Computed values

r2SCAN run on tetragonal Y2HgGe2 (P4/mbm, No. 127) finished: mean atomic volume = 22 A^3/atom
r2SCAN run on Ba2CaGaTe4I (Cmc21) finished: ρ_calc = 5.08 g/cc, decomposition energy ΔE_d (compound minus competing phases) = 30 meV per atom, E_coh per atom = 3.73 eV/atom